First-principles data

## C10H4F4O2 (space group No. 2)
r2SCAN+rVV10 results
electrons per atom (filled shells, C 2p): 2.5
band centre from the valence band top (filled shells, C 2p): -4.56 eV
electrons per atom (filled shells, H 1s): 0.5
band centre from the valence band top (filled shells, H 1s): -7.48 eV
electrons per atom (filled shells, O 2p): 4.7
band centre from the valence band top (filled shells, O 2p): -4.07 eV

## LaYMn4Ge4 (space group No. 123)
DFT (r2SCAN) results
electrons per atom (filled shells, La 5d): 2.2
band centre from the Fermi level (filled shells, La 5d): -2.75 eV
electrons per atom (filled shells, La 4f): 0.2
band centre from the Fermi level (filled shells, La 4f): -1.75 eV
electrons per atom (filled shells, Y 4d): 2.1
band centre from the Fermi level (filled shells, Y 4d): -2.79 eV

## Rh2IrIn3 (space group No. 65)
DFT (r2SCAN) results
electrons per atom (filled shells, In 5p): 2.0
band centre from the Fermi level (filled shells, In 5p): -4.51 eV

## Sr2CuCrO3S (space group No. 129)
DFT (r2SCAN) results
electrons per atom (filled shells, S 3p): 5.1
band centre from the valence band top (filled shells, S 3p): -4.01 eV

## NaGaGeTe3 (space group Cmcm)
r2SCAN+rVV10 results
electrons per atom (filled shells, Ga 4s): 1.2
band centre from the Fermi level (filled shells, Ga 4s): -7.45 eV
electrons per atom (filled shells, Ga 4p): 1.9
electrons per atom (filled shells, Ge 4s): 1.9
band centre from the Fermi level (filled shells, Ge 4s): -7.11 eV
electrons per atom (filled shells, Ge 4p): 2.0

## Rb3Sc3US8 (space group No. 166)
r2SCAN+rVV10 results
electrons per atom (filled shells, S 3p): 4.8
band centre from the valence band top (filled shells, S 3p): -2.90 eV

## Mn2InO5 (space group No. 63)
r2SCAN+U results
electrons per atom (filled shells, Mn 3d): 4.8
band centre from the Fermi level (filled shells, Mn 3d): -4.74 eV
electrons per atom (filled shells, In 5s): 0.5
band centre from the Fermi level (filled shells, In 5s): -6.65 eV
electrons per atom (filled shells, In 5p): 0.7
band centre from the Fermi level (filled shells, In 5p): -5.15 eV

## Sr2PtAgSn2 (space group No. 26)
DFT (r2SCAN) results
electrons per atom (filled shells, Sn 5p): 3.4
band centre from the Fermi level (filled shells, Sn 5p): -2.21 eV